{"formula": "elpasolite (K₂NaAlF₆)", "xc": "DFT (PBE)", "remark": "doubtful", "hole mass (harmonic mean over directions) [m_e]": 3.974}
{"formula": "Sr₂ScTaO₆", "sg": "P4/mmm, #123", "case": "applied [110]–[001] shear of +3.6%", "xc": "DFT (PBEsol)", "remark": "doubtful", "hole mass (harmonic mean over directions) [m_e]": 1.450}
{"formula": "c-BAs", "case": "applied [110]–[001] shear of +2.25%", "xc": "DFT (PBEsol)", "hole mass (harmonic mean over directions) [m_e]": 0.230, "energy relative to the unstrained cell [meV/atom]": 3.203, "shear stress [GPa]": 3.346}
{"formula": "GaAlPSb", "sg": "P3m1", "xc": "DFT-LDA", "remark": "doubtful: the gap is so narrow that the bands may be inverted", "hole mass (harmonic mean over directions) [m_e]": 0.162}
{"formula": "Li₄SnS₃O", "sg": "Cmc2₁, #36", "xc": "RPBE", "hole mass (harmonic mean over directions) [m_e]": 0.993}
{"formula": "Cd2Zn3S5", "sg": "R3m", "case": "-1% biaxial strain in the (11-20) plane", "xc": "DFT (PBEsol)", "hole mass (harmonic mean over directions) [m_e]": 0.410, "energy relative to the unstrained cell [meV/atom]": 1.694, "mean in-plane stress, positive in tension [GPa]": -1.128}
{"formula": "Na₃SbSeS₃", "sg": "R3m, #160", "case": "biaxially strained by -2.25% in the (0001) plane", "xc": "PBE+D3", "hole mass (harmonic mean over directions) [m_e]": 0.935}
{"formula": "YSc3O6", "sg": "R3", "case": "+2.4% uniaxial strain along [0001], other dimensions held", "xc": "DFT (PBE)", "remark": "doubtful", "hole mass (harmonic mean over directions) [m_e]": 2.060}
{"formula": "zabuyelite (Li2CO3)", "sg": "C2/c", "case": "-1.5% biaxial strain in the (100) plane", "xc": "DFT (PBEsol)", "remark": "doubtful", "hole mass (harmonic mean over directions) [m_e]": 5.207}
{"formula": "RbAgO", "sg": "I4/mmm", "case": "-0.5% biaxial strain in the (100) plane", "xc": "GLLB-SC", "remark": "doubtful", "hole mass (harmonic mean over directions) [m_e]": 4.220}
{"formula": "ZnSiCl₆", "case": "free-standing 2D crystal", "xc": "r2SCAN meta-GGA", "hole mass (harmonic mean over directions) [m_e]": 1.874}
{"formula": "PbGe2Te3", "sg": "Immm", "xc": "vdW-DF-cx", "remark": "doubtful", "hole mass (harmonic mean over directions) [m_e]": 0.061}
{"formula": "Cs₂PbO₃", "sg": "Cmc2₁, #36", "case": "4 GPa", "xc": "PBEsol+D3", "remark": "doubtful", "hole mass (harmonic mean over directions) [m_e]": 2.290}
{"formula": "AlGa₂N₃", "sg": "I4̄m2, #119", "xc": "DFT (PBEsol)", "hole mass (harmonic mean over directions) [m_e]": 0.481}
{"formula": "HfSi₇C₈", "sg": "R3m, #160", "xc": "r2SCAN meta-GGA", "hole mass (harmonic mean over directions) [m_e]": 1.078}
{"formula": "Sn5ZnO6", "sg": "P4mm", "xc": "r2SCAN+D3(BJ)", "hole mass (harmonic mean over directions) [m_e]": 1.235}
{"formula": "GeSe", "case": "free-standing 2D crystal, lattice parameters set to GeTe values", "xc": "DFT-LDA", "hole mass (harmonic mean over directions) [m_e]": 0.304}
{"formula": "BaH2GeO4", "sg": "I-42d", "case": "on the lattice of SrH2GeO4", "xc": "DFT (PBEsol)", "remark": "doubtful", "hole mass (harmonic mean over directions) [m_e]": 2.996}
{"formula": "zinc-blende GaP", "sg": "F-43m", "case": "-1.2% biaxial strain in the (001) plane", "observed": "unstrained GaP (F-43m): hole mass = 0.5 m_e (298 K)", "xc": "DFT (PBE)", "hole mass (harmonic mean over directions) [m_e]": 0.204, "energy relative to the unstrained cell [meV/atom]": 2.750, "mean in-plane stress, positive in tension [GPa]": -1.674}
{"formula": "CdZnS₂", "sg": "P3m1, #156", "xc": "r2SCAN meta-GGA", "hole mass (harmonic mean over directions) [m_e]": 0.586}
{"formula": "Ga₃AlP₄", "sg": "P3m1, #156", "xc": "DFT (PBEsol)", "hole mass (harmonic mean over directions) [m_e]": 0.299}
{"formula": "Cu₂InGaO₄", "sg": "P3̄m1, #164", "case": "uniaxially strained by +2.4% along [11̄00]", "xc": "r2SCAN meta-GGA", "remark": "doubtful", "hole mass (harmonic mean over directions) [m_e]": 2.801}
{"formula": "ScGaN2", "sg": "P-4m2", "xc": "DFT (PBE)", "hole mass (harmonic mean over directions) [m_e]": 1.257}
{"formula": "MgZn7S6Se2", "sg": "P3m1", "case": "+3% biaxial strain in the (0001) plane", "xc": "PBEsol+D3(BJ)", "hole mass (harmonic mean over directions) [m_e]": 0.402}